gaseous TiEtCl3, name: trichloro(ethyl)titanium by B2GP-PLYP-D3(BJ)//ωB97X-D3(BJ) (remark: not checked against measurements) => vertical ionization potential 9.97 eV, adiabatic ionisation potential (AIP) 9.16 eV, electron affinity (vertical) 1.51 eV, adiabatic electron affinity (EA_a) 2.04 eV, vertical detachment energy of the anion 2.44 eV
Ti(CH3CH(CH3)O)4 surface species on the Al-terminated (110) face of Al3Ti by rev-vdW-DF2 (remark: this method missed its lab check on binding energies) => harmonic ΔG_ads at 200 °C, 10 Pa -1.29 eV, harmonic ΔG_ads at 300 °C, 10 Pa -0.90 eV, harmonic ΔG_ads at 400 °C, 10 Pa -0.51 eV
hydrogen interstitial defect in amorphous In-Ga-Zn oxide of metal composition In:Ga:Zn = 4:2:3, defect charge -1, H bridging two In at 1.75 and 2.09 Å, H to nearest O 2.41 Å by r²SCAN (remark: a learned potential made the glass; this method's wavenumbers just missed their lab check) => largest harmonic wavenumber of the hydrogen vibrations 1656 1/cm, Bader atomic charge of H -0.37 e
a-InGaO (In:Ga = 1:2), Ga atom (bonded to 5 O; 3.75 Å from the defect) at an O vacancy (charge +2; the missing O was bonded to 1 In and 2 Ga; nearest metals Ga at 1.7 Å, Ga at 1.9 Å, In at 2.2 Å, In at 3.2 Å and Ga at 3.5 Å) by r²SCAN (remark: not checked against measurements; a learned potential made the glass; without the cell's charged background, about 0.2 eV higher per unit of positive charge; with the core hole its sign may differ) => Ga 1s BE shift (initial state only) vs. mean Ga BE of the defect-free film 0.07 eV, change in the atom's initial-state Ga 1s binding energy on introducing the defect 0.07 eV
α-cristobalite SiO2(101) slab bearing 4.9 single silanols (≡Si-OH) per square nanometer of surface, band of the rock of CH3 bonded to Si (2 modes per cell) at the reacting site after the step O-H* + SiMe2(NMe2)2 → O-SiMe(NMe2)2* + CH4, simulation cell of 1.6 nm² by r2SCAN+rVV10 (remark: such values missed their lab check in r2SCAN+rVV10; the product may have lower forms) => mean harmonic wavenumber weighted by IR intensity 809 1/cm
Ca-Sn co-doped wurtzite AlN with 4.17% Ca and 4.17% Sn on the cation sites, fully relaxed Al44Ca2Sn2N48 supercell, one special quasi-random structure by r2SCAN+rVV10 => average QTAIM atomic charge of Al 2.50 e, average QTAIM atomic charge of Ca 1.42 e, average QTAIM atomic charge of Sn 2.04 e, average QTAIM atomic charge of N -2.43 e
V_O–S complex near the a-Al2O3/a-InGa3Zn2O8 interface, 0.7 Å from interface 1 on the amorphous Al2O3 side by TASK (remark: one site in one model; shallow levels aren't counted; includes a wider rearrangement of the stack; its depth differs with its charge) => stable charge state at the VBM of amorphous InGa3Zn2O8 4 e, q at EF = E_CBM of amorphous InGa3Zn2O8 0.00 e
c-In2O3, Cr-for-In substitution, charge 0, spin 3/2, on the In site with 6 O at a mean 2.18 Å, about S6 symmetry, nucleus: In with 6 O at 2.13 to 2.23 Å, 3.31 Å from the atom with the most spin, mean of 6 alike by HSE06 => ¹¹⁵In nuclear quadrupole coupling constant 123 MHz, EFG asymmetry (Vxx − Vyy)/Vzz 0.81, atomic spin population (Voronoi partitioning) 0.005 electrons, PAW-sphere s spin population of the atom 0.004 electrons, net p-electron spin within the atom's projector augmented-wave sphere 0.002 electrons
zinc-blende InP (F-43m), As on In's site, charge +2, atom: P with 1 As at 2.37 Å and 3 In at 2.65 Å, 2.4 Å from the defect by HSE06 ΔSCF on r2SCAN geometries (remark: such values missed their lab check, which had only other elements; one k-point can split like atoms by about 0.3 eV) => P 2p core-level shift (CLS) referenced to the ideal bulk crystal 1.31 eV
substrate-free HfO2 film 5 cation layers thick, cut parallel to the (111) plane of the monoclinic P21/c crystal, 6 H2O(ads) per side per cell, cell area 49 Å² by LDA on r2SCAN+rVV10 geometries (remark: the same calculation in r2SCAN+rVV10 missed its lab check) => γ_surf (mean of both faces, relative to the crystal and free H2O at 0 K) -1.27 J/m^2, energy of adsorption on the initially bare film, per H2O (negative when energetically favoured) -1.473 eV
neutral S atom interacting with a neutral Pb atom in vacuum, most stable electronic state found, E = 0 for the dissociated atoms by scalar-relativistic r2SCAN (remark: not checked against measurements; lacks spin-orbit coupling, which matters here) => V(r = 1 Å) 154.7 eV, V(r = 1.1 Å) 100.8 eV, V(r = 1.2 Å) 66.19 eV, V(r = 1.3 Å) 43.11 eV, V(r = 1.4 Å) 27.30 eV, V(r = 1.5 Å) 16.35 eV
amorphous InGaZnO4 of low density (5.53 g/cm³), Zn atom (neighbours O at 1.86, 1.92, 2.08 and 2.09 Å; nearest metal Zn at 2.89 Å; 2.42 Å from the defect) at interstitial H (charge +1; as a hydroxyl; nearest metals Zn at 2.4 Å, Zn at 2.4 Å, Zn at 2.4 Å, Ga at 2.4 Å and In at 2.7 Å) by HSE06 ΔSCF on r2SCAN geometries (remark: not checked against measurements; a learned potential made the glass; without the cell's charged background, about 0.2 eV higher per unit of positive charge) => Zn 2p core-level shift (CLS) from the mean Zn binding energy in the pristine film 0.29 eV
the aqueous equilibrium [Ga(OH)2(H2O)4]⁺ ⇌ [Ga(OH)3(H2O)2] + H2O + H⁺ by PBE0-D3(BJ)/SMD//B3LYP-D4 with 12 explicit outer waters (remark: the same calculation in ωB97M-V/SMD missed its lab check; the method's mean absolute error on like measurements is 2.2 log units) => pKa (25 °C) 2.9
ScOs2 (P63/mmc) by r2SCAN with spin–orbit coupling + Boltzmann transport (remark: the same calculation in r2SCAN missed its lab check; the mean free path is too short for Boltzmann transport to be reliable) => electrical resistivity due to phonon scattering at 295 K, current along a 155 micro-ohm cm, c-axis phonon-limited resistivity at 295 K 56.2 micro-ohm cm, orientationally averaged phonon-limited resistivity at 295 K 97.7 micro-ohm cm
elementary step SiClI3* → SiI3* + Cl* at the Co/Si-terminated (100) surface of CoSi by RPBE//rev-vdW-DF2 (remark: not checked against measurements; an adsorbate has partly split) => reaction energy at infinite separation of the adsorbed species -0.33 eV
amorphous In-Ga-Zn-O (In:Ga:Zn = 1:3:6), Ga atom (neighbours O at 1.88, 1.90 and 1.90 Å; H at 2.13 Å; nearest metal Zn at 2.72 Å; 1.7 Å from the defect) with the most spin in its sphere at an O vacancy holding one H (charge 0; as H on metal; the missing O was bonded to 1 Ga and 2 Zn; nearest metals Ga at 1.7 Å, Zn at 1.8 Å, Zn at 2.2 Å, Zn at 2.6 Å and Ga at 3.2 Å) by HSE06 on r2SCAN geometries (remark: not checked against measurements; a learned potential made the glass; this method's Ga and In couplings were 30 to 70% too small in two measured radicals; the isotropic part lacks core polarization; this form is never the stable one in HSE06) => isotropic hyperfine coupling a_iso of gallium-69 2340 MHz, smallest-magnitude ⁶⁹Ga A-tensor principal value 2273 MHz, ⁶⁹Ga hyperfine principal value (intermediate in magnitude) 2274 MHz, largest-magnitude principal value of the ⁶⁹Ga hyperfine tensor 2474 MHz
gas-phase dissociative ionization e⁻ + Pd(allyl)(NH2) → Pd(NH2)⁺ + allyl + 2 e⁻ by B2GP-PLYP-D3(BJ)//ωB97X-D3(BJ) (remark: not checked against measurements) => thermodynamic threshold energy at 0 K 10.89 eV
sapphire (Al2O3), Cu at an interstitial site, at the lowest point of the migration energy curve by HSE06 (remark: the supercell may bias an open shell's anisotropy; not checked against measurements) => min eig(Pij), elastic dipole tensor, q = +2, EF − E_VBM = 0 (positive for expansion) 6.4 eV, intermediate principal value of the elastic dipole tensor (positive = expansive) for charge state +2, Fermi level at the VBM 10.3 eV, maximum eigenvalue of the elastic dipole tensor Pij for q = +2 and EF = E_VBM (positive = expansive) 38.9 eV
the gas-phase dissociation Mo(NH2) → Mo + NH2 by B2GP-PLYP-D3(BJ)//ωB97X-D3(BJ) (remark: not checked against measurements; a structure keeps a stray imaginary mode) => dissociation energy at 0 K 2.77 eV
monoclinic ZrO2, Bi-for-Zr substitution, minimum-energy configuration at every charge state by HSE06 (remark: not checked against measurements) => thermodynamic transition level ε(+1/-1) relative to the valence band maximum at a hydrostatic volumetric strain of -1.5% 2.112 eV, thermodynamic transition level ε(+1/-1) relative to the valence band maximum at a hydrostatic volumetric strain of +1.5% 1.951 eV, (+1/-1) charge transition level above the VBM at -2% biaxial strain in the (001) plane 2.297 eV, (+1/-1) charge transition level above the VBM at +2% biaxial strain in the (001) plane 1.822 eV, (+1/-1) charge transition level above the VBM at -1% strain under uniaxial stress along [100] 2.083 eV, (+1/-1) charge transition level above the VBM at +1% strain under uniaxial stress along [100] 1.966 eV
a-GaZnO (Ga:Zn = 1:2), O atom (bonded to 2 Ga and 2 Zn; 3.45 Å from the defect) at interstitial H (charge -1; as a hydroxyl; nearest metals Zn at 2.3 Å, Zn at 2.4 Å, Ga at 2.6 Å, Ga at 2.6 Å and Ga at 2.9 Å) by r²SCAN (remark: such values missed their lab check; a learned potential made the glass; metals trap two of the electrons, and in HSE06 such forms are almost never as stable as charge +1; the sign means little, as η is near 1) => ¹⁷O quadrupole coupling constant (C_Q) 2.53 MHz, electric-field-gradient (EFG) asymmetry η 0.97
near-interfacial V_O defect with one S atom added, a-SiO2 on a-InGaZnO4, model #2, 0.5 Å from interface 1 on the amorphous InGaZnO4 side by HISS (remark: one site in one model; includes a wider rearrangement of the stack; not checked against measurements) => S binding energy at fixed charge state q = +1 (free-atom reference, positive = bound) 3.36 eV, S binding energy at fixed charge state q = 0 (free-atom reference, positive = bound) 5.28 eV, sulfur binding energy (positive when bound, relative to the free atom) for EF at the bottom of the conduction band of amorphous InGaZnO4 5.28 eV
Si-rich a-SiN:H with 13 at.% H (Si52N56H16 model), reaction Si-N + NH3 → Si-NH2 + H-N of one molecule with one Si-N bond, at one 1.75 Å bond picked for a low transition state, with the attacked Si bonded to 3 N and 1 Si, and the leaving N to 1 H and 2 Si at angles of 109° and 123° to the bond by PBE0-D3(BJ) on r2SCAN+rVV10 geometries (remark: not checked against measurements; the glass is a bond-switching model) => pre-reactive complex energy relative to the separated reactants (free molecule and empty glass) -0.99 eV
gas-phase dissociative electron attachment e⁻ + SiH3(hmds) → SiH3⁻ + hmds, hmds: bis(trimethylsilyl)amido by PBE0-D3(BJ)//ωB97X-D3(BJ) (remark: not checked against measurements) => thermodynamic threshold energy at 0 K 3.08 eV
H2Se adsorbed on Cl-terminated Si(100)-(2×1) with one Cl per dimer atom, molecular adsorption, coverage 0.85 nm⁻² by HSE06-D3//r2SCAN+rVV10 (remark: not checked against measurements) => Ead (negative values indicate attraction to the surface) -0.21 eV
Ga on W's site in free-standing monolayer 2H-WS2 by dielectric-dependent range-separated hybrid r2SCAN (remark: such values missed their lab check) => trap level Et − Ev (0/+) 0.40 eV, trap depth Ec − Et (0/+) 2.53 eV, absolute (+1/0) transition level (vacuum level = 0) -6.03 eV, trap level Et − Ev (-/0) 1.64 eV, trap depth Ec − Et (-/0) 1.29 eV, absolute (0/-1) transition level (vacuum level = 0) -4.79 eV
bare W(110), reaction EtSH → SEt* + H* (dissociative adsorption), 1.13 nm² cell by RPBE//r2SCAN+rVV10 (remark: not checked against measurements) => E_ads before reaction (negative = bound) -0.89 eV, overall reaction energy, from the separated reactants to the product -2.38 eV
reaction MeCpH* → (MeCp)* + H* on Rh(111), MeCpH: 1-methylcyclopentadiene by rev-vdW-DF2 (remark: this method missed its lab check) => activation energy from the adsorbed reactant 0.32 eV, ETS relative to the gas-phase reactant -2.06 eV
ferroelectric Pca2_1 Hf0.5Zr0.5O2(001) film sandwiched between Ti-terminated TiN(111) electrodes under short-circuit conditions, cation-ordered alloy, 8 cation planes thick, rocksalt TiN coherently strained to the film, sharp interfaces, no domain walls, P with respect to cubic fluorite, fluorine excess of 1/2 per outermost cation at the upper interface, P away from that interface by r2SCAN+rVV10 (remark: not checked against measurements) => polarisation perpendicular to the film for its central atomic structure at E = 0, relative to Fm-3m fluorite 52.9 μC cm⁻², electric flux density at the center of the film 52.8 μC cm⁻², out-of-plane strain ε33 at the film's midplane (reference: bulk at the same in-plane lattice) 0.1 %, average out-of-plane polar off-centering of cations relative to anions in the bulk 0.29 angstrom
a-InZnO (In:Zn = 5:1), In atom (with a share of the trapped electrons; neighbours O at 2.09, 2.10 and 2.13 Å; nearest metal Zn at 2.59 Å; 1.66 Å from the defect) at an O vacancy (charge 0; the missing O was bonded to 1 In and 2 Zn; nearest metals In at 1.7 Å, Zn at 1.7 Å, Zn at 2.6 Å, In at 3.5 Å and In at 3.6 Å) by r²SCAN (remark: not checked against measurements; a learned potential made the glass; with the core hole its sign may differ) => In 1s BE shift (initial state only) vs. mean In BE of the defect-free film -0.15 eV, change in the atom's initial-state In 1s binding energy on introducing the defect 0.37 eV
one vanadium atom on free-standing graphene with a six-atom hole (one ring) whose 6 rim atoms each carry one hydrogen atom by rev-vdW-DF2 on r2SCAN+rVV10 geometries (remark: not checked against measurements) => through-sheet diffusion barrier from where the atom lands 1.03 eV
Mo interstitial in a-Ru50Ta50, largest-void insertion with ionic relaxation, mean of the per-site values by r²SCAN (remark: a learned potential made the glass) => Mo Bader charge in the transition state for the lowest-barrier migration hop 0.05 e, Bader volume of Mo at the transition state of the easiest hop 16.3 Å^3, magnetic moment of Mo at the saddle point of the lowest-barrier hop 0.0 μB, NN distance of Mo (saddle point, lowest-barrier hop) 2.47 angstrom